Compound; Symmetry; System; Method; Remark; Result
CSi; #186; S_C at the Si-core 30° Shockley partial in the basal plane, 4H polytype, Burgers vector 1/3⟨1-100⟩, line along ⟨11-20⟩, glide plane (0001), core structure: glide set, with its core atoms paired along the line, one defect per 12.3 Å of line; HSE06 on r2SCAN geometries; the same calculation in r2SCAN missed its lab check in Si; "binding energy to the dislocation (positive if they attract, Fermi level 0.72 eV above the valence band) 0.81 eV; binding energy to the dislocation (positive if they attract, Fermi level 2.96 eV above the valence band) 1.01 eV"
Si; #227; substitutional Ga on the Si site at the 30° Shockley partial dislocation, Burgers vector 1/6⟨112⟩, line along ⟨110⟩, glide plane (111), core structure: glide set, with its core atoms paired along the line, one defect per 15.4 Å of line; r²SCAN; this method missed its lab check; "binding energy to the dislocation (positive if they attract, Fermi level 0.14 eV above the valence band) 0.26 eV; binding energy to the dislocation (positive if they attract, Fermi level 0.73 eV above the valence band) 0.24 eV"
Ge; #227; V_Ge at a 30° Shockley partial, Burgers vector 1/6⟨112⟩, line along ⟨110⟩, glide plane (111), core structure: glide set, with its core atoms paired along the line, one defect per 16.1 Å of line; r²SCAN; this method missed its lab check in Si; "binding energy to the dislocation (positive if they attract, Fermi level at mid-gap, charge -1 at the core and -2 in the bulk) 1.25 eV; binding energy to the dislocation (positive if they attract, charge 0) 1.24 eV; binding energy to the dislocation (positive if they attract, charge -1) 1.22 eV; binding energy to the dislocation (positive if they attract, charge -2) 1.11 eV"
Ir; #225; iridium vacancy at the edge dislocation with b = 1/2⟨110⟩, 1/2⟨110⟩(111) slip system, dislocation line along ⟨112⟩, one defect every 9.4 Å along the dislocation; r2SCAN on PBEsol geometries; this method missed its lab check in other metals; binding energy to the dislocation (positive if they attract) 0.95 eV
AsGa; #216; missing arsenic atom in the arsenic-terminated core of the 90° Shockley partial, Burgers vector 1/6⟨112⟩, line along ⟨110⟩, glide plane (111), core structure: glide set, with the double-period reconstruction, one defect per 16.0 Å of line; HSE06 on r2SCAN geometries; "the same calculation in r2SCAN missed its lab check in Si; includes the potential of a charged line, which depends on the cell; a neighbour fills the vacancy at the core or in the bulk"; "binding energy to the dislocation (positive if they attract, Fermi level 0.25 eV above the valence band) 1.48 eV; binding energy to the dislocation (positive if they attract, Fermi level 1.11 eV above the valence band) 3.12 eV"
GaN; #186; B substituting for Ga at an undissociated basal screw dislocation, Burgers vector 1/3⟨11-20⟩, line along ⟨11-20⟩, core structure: shuffle set, in the middle of a six-membered ring, one defect per 12.7 Å of line; HSE06 on r2SCAN geometries; the same calculation in r2SCAN missed its lab check in Si; binding energy to the dislocation (positive if they attract, charge 0) 1.43 eV
Rh; #225; Ge_Rh at the 60° 1/2⟨110⟩ dislocation, 1/2⟨110⟩(111) slip system, dislocation line along ⟨110⟩, one defect every 8.0 Å along the dislocation; GGA-PBEsol; the same calculation in r2SCAN missed its lab check in other metals; binding energy to the dislocation (positive if they attract) 0.42 eV
Ru; #194; Mo_Ru at a basal <a>-type edge dislocation, 1/3⟨11-20⟩(0001) slip system, line direction ξ = ⟨1-100⟩, 1 defect per 9.3 Å of line length; r2SCAN on PBEsol geometries; this method missed its lab check in other metals; binding energy to the dislocation (positive if they attract) 0.44 eV
W; #229; Ag_W at the 71° mixed 1/2⟨111⟩ dislocation, 1/2⟨111⟩(110) slip system, dislocation line along ⟨111⟩, one defect every 8.2 Å along the dislocation; RPBE on PBEsol geometries; the same calculation in r2SCAN missed its lab check; binding energy to the dislocation (positive if they attract) 1.07 eV
Mo; #229; substitutional Sc (Mo site) at the 1/2⟨111⟩ dislocation of screw character, b = 1/2⟨111⟩, line direction ⟨111⟩, defect spacing of 8.1 Å along the line; GGA-PBEsol; the same calculation in r2SCAN missed its lab check in other metals; binding energy to the dislocation (positive if they attract) 0.13 eV
C; #227; boron impurity on a carbon site at a pure-edge Lomer dislocation, Burgers vector 1/2⟨110⟩, line along ⟨110⟩, glide plane (001), core structure: 5/7 ring, one defect per 10.1 Å of line; dielectric-dependent r2SCAN hybrid on r2SCAN geometries; "the same calculation in r2SCAN missed its lab check in Si; the crystal between the cell's cores is strongly sheared"; binding energy to the dislocation (positive if they attract, charge -1) 1.64 eV
Cu; Fm-3m; Zn on Cu's site at the 1/2⟨110⟩ 60° dislocation, Burgers vector 1/2⟨110⟩, line along ⟨110⟩, glide plane (111), one defect per 7.6 Å of line; r2SCAN on PBEsol geometries; this method missed its lab check; binding energy to the dislocation (positive if they attract) 0.08 eV
Co; #194; Ar_Co at a basal <a>-type edge dislocation, 1/3⟨11-20⟩(0001) slip system, line direction ξ = ⟨1-100⟩, 1 defect per 8.7 Å of line length; r2SCAN on RPBE geometries; "this method missed its lab check in other metals; this method wrongly puts fcc cobalt below hcp"; binding energy to the dislocation (positive if they attract) 0.87 eV
ZnO; P63mc; In on Zn's site at the threading mixed (a+c) dislocation, Burgers vector 1/3⟨11-23⟩, line along [0001], glide plane (1-100), lowest core structure found, one defect per 10.4 Å of line; HSE06 on r2SCAN geometries; "the same calculation in r2SCAN missed its lab check in Si; may not be converged with the cell's size"; binding energy to the dislocation (positive if they attract, charge +1) 0.73 eV
Al; #225; Pt solute substituting for Al at the edge dislocation with Burgers vector 1/2⟨110⟩, 1/2⟨110⟩(111) slip system, dislocation line along ⟨112⟩, one defect every 9.8 Å along the dislocation; RPBE on PBEsol geometries; the same calculation in r2SCAN missed its lab check; binding energy to the dislocation (positive if they attract) 0.24 eV